Compound & Space group & Functional & Result \\
\hline
Li$_2$CaHfCl$_8$ & P$\bar{1}$ & r2SCAN+rVV10 & electron density-of-states effective mass 3.3 m_e; conduction-band effective DOS at 300 K 1.5e+20 cm^-3; energy offset of the second conduction band from the first 0.29 eV; hole effective mass m$_p$* 5.2 m_e; valence-band density-of-states effective mass 5.4 m_e; N$_V$ (300 K) 3.2e+20 cm^-3 \\
Cs$_2$Mg$_3$S$_4$ & Ibam & r2SCAN+rVV10 & electron density-of-states effective mass 0.50 m_e; conduction-band effective DOS at 300 K 8.7e+18 cm^-3; energy offset of the second conduction band from the first 0.39 eV; hole effective mass m$_p$* 2.8 m_e; valence-band density-of-states effective mass 3.8 m_e; N$_V$ (300 K) 1.8e+20 cm^-3 \\
K$_2$SBr$_2$Cl$_4$ & I4/m & r2SCAN+rVV10 & electron density-of-states effective mass 1.3 m_e; conduction-band effective DOS at 300 K 3.7e+19 cm^-3; energy offset of the second conduction band from the first 1.13 eV; hole effective mass m$_p$* 1.5 m_e; valence-band density-of-states effective mass 1.9 m_e; N$_V$ (300 K) 6.5e+19 cm^-3 \\
C18H18N2S2 & Cc & r2SCAN+rVV10 & electron density-of-states effective mass 3.0 m_e; conduction-band effective DOS at 300 K 1.3e+20 cm^-3; energy offset of the second conduction band from the first 0.09 eV; hole effective mass m$_p$* 13 m_e; valence-band density-of-states effective mass 8.7 m_e; N$_V$ (300 K) 6.4e+20 cm^-3 \\
calcium zirconate & Pnma & r²SCAN & electron density-of-states effective mass 3.3 m_e; conduction-band effective DOS at 300 K 1.5e+20 cm^-3; energy offset of the second conduction band from the first 0.00 eV; hole effective mass m$_p$* 1.9 m_e; valence-band density-of-states effective mass 1.9 m_e; N$_V$ (300 K) 6.4e+19 cm^-3 \\
Na$_2$BaBr$_4$ & Cmcm & r2SCAN+rVV10 & electron density-of-states effective mass 0.70 m_e; conduction-band effective DOS at 300 K 1.5e+19 cm^-3; energy offset of the second conduction band from the first 0.16 eV; hole effective mass m$_p$* 2.4 m_e; valence-band density-of-states effective mass 2.5 m_e; N$_V$ (300 K) 9.7e+19 cm^-3 \\
FePTe & P21/c & r²SCAN & electron density-of-states effective mass 4.3 m_e; conduction-band effective DOS at 300 K 2.2e+20 cm^-3; energy offset of the second conduction band from the first 0.00 eV; hole effective mass m$_p$* 2.0 m_e; valence-band density-of-states effective mass 2.7 m_e; N$_V$ (300 K) 1.1e+20 cm^-3 \\
Fr$_2$U$_2$S$_5$ & Cmce & r2SCAN+rVV10 & electron density-of-states effective mass 5.8 m_e; conduction-band effective DOS at 300 K 3.5e+20 cm^-3; energy distance to the next-lowest conduction band with the same spin orientation 0.00 eV; hole effective mass m$_p$* 11 m_e; valence-band density-of-states effective mass 6.4 m_e; N$_V$ (300 K) 4.1e+20 cm^-3 \\
Ca$_2$PO$_3$N & Pnma & r²SCAN & electron density-of-states effective mass 0.62 m_e; conduction-band effective DOS at 300 K 1.2e+19 cm^-3; energy offset of the second conduction band from the first 0.22 eV; hole effective mass m$_p$* 1.3 m_e; valence-band density-of-states effective mass 2.7 m_e; N$_V$ (300 K) 1.1e+20 cm^-3 \\
AgBO2 & I-42d & r²SCAN & electron density-of-states effective mass 0.49 m_e; conduction-band effective DOS at 300 K 8.5e+18 cm^-3; hole effective mass m$_p$* 3.3 m_e; valence-band density-of-states effective mass 9.8 m_e; N$_V$ (300 K) 7.7e+20 cm^-3; splitting of the top two valence bands 0.00 eV \\
Sr$_3$VO$_6$ & Cmc2$_1$ & r²SCAN & electron density-of-states effective mass 11 m_e; conduction-band effective DOS at 300 K 8.7e+20 cm^-3; energy distance to the next-lowest conduction band with the same spin orientation 0.00 eV; hole effective mass m$_p$* 19 m_e; valence-band density-of-states effective mass 9.8 m_e; N$_V$ (300 K) 7.6e+20 cm^-3 \\
La$_2$O$_2$(O$_2$) & C2/m & r²SCAN & electron density-of-states effective mass 1.7 m_e; conduction-band effective DOS at 300 K 5.6e+19 cm^-3; energy offset of the second conduction band from the first 0.57 eV; hole effective mass m$_p$* 2.6 m_e; valence-band density-of-states effective mass 3.9 m_e; N$_V$ (300 K) 1.9e+20 cm^-3 \\